First-principles data

## aqueous conversion of [Y(HO2)(H2O)6]²⁺ (distorted dodecahedral, singlet, ligand bound by 1 O and 1 OH, protonated at coordinated O) to [Y(HO2)(H2O)8]²⁺ (capped square antiprismatic, singlet, ligand bound by 1 O, protonated at O), balanced by liquid water; ligand, in any protonation state: peroxide
ωB97M-V/SMD//B3LYP-D4 with no outer waters results
remark: not checked against measurements
standard free energy change ΔG° at 25 °C: 36.6 kJ/mol

## F-terminated bixbyite Y2O3(111) (3.1 F nm⁻²), reaction YCl* + F* + SiCl4(g) → YCl2* + SiFCl3(g) at a top Y atom (originally bonded to 3 O and 3 F), surface unit cell of 1.94 nm²
HSE06-D3(BJ)//r2SCAN+rVV10 results
remark: not checked against measurements; a state may be metastable
ligand-uptake reaction energy: -0.55 eV

## β polymorph of Si3N4 with 6.0 OH and 6.0 NH per nm² on its (0001) facet, recoil ejection of Si(OH) from the surface, COM kick to Si(OH) along the outward normal, E_recoil = 22.09 eV, 3 Si-N bonds to slab, group's Si at depth 1.31 Å from topmost atom, A_cell = 1.50 nm², T = 0 K, one run
r2SCAN molecular dynamics results
displacement of the most displaced slab atom as the departing Si(OH) clears the surface: 1.26 Å

## the gas-phase reaction Te(NMe2)2 + NH3 → Te(NH2)(NMe2) + HNMe2
PBE0-D3(BJ) results
remark: not checked against measurements
enthalpy change of the reaction at 298 K: 10.5 kJ/mol
reaction entropy change at 298 K, 1 bar: 28 J/(mol K)

## niobium trialuminide (space group I4/mmm), (211)-oriented surface, outer planes as cut: Al/Al/Al/Nb at depths of 0.0/0.4/0.8/1.3 Å, axes: 3.8 × 3.8 × 8.6 Å
RPBE//rev-vdW-DF2 results
remark: not checked against measurements
surface energy γ (at mid-range chemical potentials): 1.6 J/m2

## gaseous Ir(EtCp)(cod), 10 Pa in 100 Pa of N2, cod: 1,5-cyclooctadiene
unimolecular rate theory on ωB97M-V//PBE0-D3(BJ) results
remark: this method missed its lab check on main-group rates; faster routes may be missing
log10 of an upper bound on the total one-step unimolecular decomposition rate in s⁻¹ at 100 °C: -28.8
log10 of an upper bound on the total one-step unimolecular decomposition rate in s⁻¹ at 200 °C: -18.6
log10 of an upper bound on the total one-step unimolecular decomposition rate in s⁻¹ at 300 °C: -12.0
log10 of an upper bound on the total one-step unimolecular decomposition rate in s⁻¹ at 400 °C: -7.3
temperature giving an upper bound of 0.01 s⁻¹ on the total first-order rate constant for one-step unimolecular decomposition: 565 °C

## gaseous V(OMe)2, name: dimethoxovanadium
B2GP-PLYP-D3(BJ)//ωB97X-D3(BJ) results
remark: not checked against measurements
vertical ionization potential: 7.17 eV
first adiabatic ionization energy: 7.01 eV

## INT2 for Si–O cleavage by HF in the SiO2 cluster model Si(OSiH3)F2-OSiH3 in aqueous solution, 4 further explicit waters, etchant at 1 mol/L, associative path; at this point: adduct
ωB97M-V/SMD//B3LYP-D4 results
Wiberg index of the scissile Si–O bond to the leaving group: 0.51
IAO-derived charge of the silicon center: 1.93 e
IAO charge on the leaving O: -0.98 e

## SiH3OH adsorbate on Mo5Si3(110), Si-terminated
rev-vdW-DF2 results
remark: this method missed its lab check
ΔE_ads (negative for stable adsorption): -1.36 eV
formation energy E_f with respect to gaseous H2O, SiH4 and H2: -2.00 eV

## In-Ga-O in the amorphous phase (In:Ga at. ratio 2:1), O atom (bonded to 3 In; 3.41 Å from the defect) at an O vacancy (charge +2; the missing O was bonded to 3 In and 1 Ga; nearest metals Ga at 2.1 Å, In at 2.2 Å, In at 2.6 Å, In at 2.6 Å and Ga at 3.3 Å)
r2SCAN meta-GGA results
remark: not checked against measurements; a learned potential made the glass; without the cell's charged background, about 0.2 eV higher per unit of positive charge; with the core hole its sign may differ
initial-state O 1s core-level binding energy shift relative to the O average in the defect-free film: -0.40 eV
initial-state contribution to the O 1s binding energy shift, referenced to the same atom with no defect present: -0.14 eV

## a-InGaZnO4 at a low density of 4.75 g/cm³, O atom (neighbours Ga at 1.81 Å (which has 4 O), In at 2.12 Å (6 O), In at 2.15 Å (6 O); 1.58 Å from the defect) at an O vacancy (charge +2; the missing O was bonded to 3 In and 1 Ga; nearest metals In at 2.0 Å, Ga at 2.2 Å, In at 2.4 Å, In at 2.8 Å and Zn at 3.5 Å)
r2SCAN meta-GGA results
remark: not checked against measurements; a learned potential made the glass; without the cell's charged background, about 0.2 eV higher per unit of positive charge; with the core hole its sign may differ
initial-state O 1s core-level binding energy shift relative to the O average in the defect-free film: -0.19 eV
initial-state contribution to the O 1s binding energy shift, referenced to the same atom with no defect present: -0.43 eV

## gas-phase reaction Al(CH3CH(CH2)CH3)F2 → Al(CH3CH(CH2)CH3)F + F
a collision-limit estimate on ωB97M(2)//PBE0-D3(BJ) with Lindemann falloff results
remark: not checked against measurements
log10(k_max / s⁻¹) at 300 °C in 100 Pa N2, with k_max an upper bound on the rate constant: -42.4